Si3N4 on the polar faces of GaN, Ga atom (bonded to 3 N at 1.95 to 1.99 Å and 1 Ga at 2.84 Å; 1.9 Å from the defect's centre; 6.0 Å into the GaN from the interface at the Ga face (0001) of GaN) at an N vacancy (charge 0; spin moment 1 μB; 6.0 Å into the GaN from the interface at the N face (000-1) of GaN) in a stack
functional: HSE06 ΔSCF
remark: atoms' shifts narrowly missed their lab check; one small model of the interface; the mean of any spin-split line
Ga 2p binding energy shift with respect to the same atom without the defect: -0.28 eV

cleavage of the Si-N bond in Si(NH2)2(OH)-N(SiH3)2 (Si3N4 cluster model) by aqueous HF in the presence of HCl, 1 M pre-complexed etchant, +3 explicit H2O, associative route
functional: ωB97M-V/C-PCM//B3LYP-D4
remark: this method missed its lab check; probably overstates the barrier, as another protonated group would leave first; ωB97M-V's Si-N barriers are far below those from measured etch rates
activation free energy at 25 °C (largest rise from the reactants or any earlier minimum): 60.9 kJ mol⁻¹
log10 of the reaction rate per bond in 1/s from the Eyring equation at 25 °C with the preassociated etchant complex at 1 M: 2.1

wurtzite aluminium nitride (P63mc), magnesium substituting for aluminum neighboring yttrium substituting for aluminum, charge +1, spin 1, about C1 symmetry, nucleus: Mg with 4 N at 1.96 to 2.11 Å, part of the defect, 2.1 Å from the atom with the most spin
functional: PBEsol on HSE06 geometries
remark: the isotropic part lacks core polarization
isotropic part of the ²⁵Mg hyperfine tensor: 2.36 MHz
anisotropic ²⁵Mg hyperfine coupling constant b (A∥ = a + 2b): -0.75 MHz

bare (110)-oriented copper surface, ordered monolayer of the thiol C12H26S (R-SH → RS* + ½ H2, R = dodecyl), areal density 4.46 nm⁻², 2-molecule supercell
functional: rev-vdW-DF2
remark: not checked against measurements; without the metal adatoms that real thiolates bind; a thicker slab binds a little more weakly
SAM formation energy per molecule vs the unfunctionalized surface and gas-phase precursor (negative if exothermic): -2.40 eV
monolayer formation energy per unit area from the uncoated surface and the gas (negative if favourable): -10.7 eV/nm²